Calculated properties

compound, method, remark, result
single Sc atom on free-standing monolayer 1H-MoSe2 with a V_MoSe6 vacancy complex (one Mo and its six Se neighbours missing), RPBE on r²SCAN+rVV10 geometries, the same calculation in r2SCAN+rVV10 missed its lab check; may not be converged; includes a lasting relaxation of the sheet; the empty opening is metastable, "saddle-point energy for passing through, measured from the free-atom limit -6.30 eV; ΔETS for passing through the sheet (ref. adatom on pristine sheet) -5.00 eV"
reaction Ta((CH3)3CN)(N(CH3)2)(NH)* → Ta((CH3)3CN)(HN(CH3)2)N* on N-terminated ε-TaN(10-11), harmonic transition-state theory on RPBE//rev-vdW-DF2, -, lg(k_fwd/s⁻¹) at 200 °C -5.4; lg(k_fwd/s⁻¹) at 300 °C -2.2; lg(k_fwd/s⁻¹) at 400 °C 0.0; log10 of the reverse rate constant in s⁻¹ at 300 °C 4.7